Computed values

Ta5VSn2 (P-4m2), Mn substituting for V, 1 in 4 / r²SCAN / a-axis length 5.264 Å / c-axis lattice parameter 5.217 Å / average distance from the dopant site to its 14 nearest neighbors 3.071 Å / lattice volume change on a per-atom basis 0.225 %
samarium molybdenum carbide Sm$_2$Mo$_2$C$_3$ (C2/m), (110) facet, 9.8 Å film / GGA-PBEsol / surface energy γ 1.88 J/m^2
Sn$_4$SbP$_2$ (R$\bar{3}$m), (11$\bar{2}$0) facet, 10.2 Å film / DFT-LDA / work function φ 4.43 eV
silver fluoride AgF$_2$ (Pbcn), (010) facet, 10.6 Å film / r²SCAN / mean nearest-neighbour (NN) spacing 2.076 Å / film thickness measured between the outermost atomic centers 8.962 Å / shortest interatomic contact 2.025 Å
In$_2$TeMoO$_8$ (Cmmm), (010) facet, 6.9 Å film / HSE / electron affinity (EA) 4.35 eV
Au2Al, (110) film, about 8 Å thick, with In for the outermost Al / HSE / N(E) within ~0.2 eV of E$_F$ 0.302 states/eV per atom
Pb3SSe2 (C2/c) / r²SCAN / a-axis length 7.493 Å / lattice parameter b 12.96 Å / c-axis lattice parameter 7.489 Å
indium gallium aluminum nitride InGa$_4$Al$_3$N$_8$ (Cm), Mg$_{Al}$ defect (site 3 of 3), 1 in 9 / GGA-PBEsol (remark: doubtful: the moment doesn't fit the electron count, so bands are partly filled on this k-mesh) / net spin magnetization integrated over the cell 0.688 μ_B / highest spin moment of any atom 0.070 μ_B
intermetallic NiAl$_4$ (I4/mmm), (110) facet, 5.9 Å film / MACE-MPA-0 (machine-learned potential) / surface energy γ 1.14 J/m^2
In$_7$GaP$_7$As (Pm), neutral V$_{In}$ defect (site 5 of 7), 32-atom cell / r²SCAN (remark: doubtful: the moment doesn't fit the electron count, so bands are partly filled on this k-mesh) / theoretical largest E$_g$ near the Fermi energy 0.375 eV / theoretical highest occupied to lowest unoccupied eigenvalue gap 0.000 eV
intermetallic Y$_3$Pt$_2$Ni (P4/mmm) / HSE / c$_{33}$ 179.4 GPa / c$_{44}$ 36.04 GPa / ν$_H$ 0.319
barium calcium zinc phosphide BaCaZnP$_2$ (Cmc2$_1$), (100) facet, 4.2 Å film / r2SCAN+rVV10 / ionisation energy 2.56 eV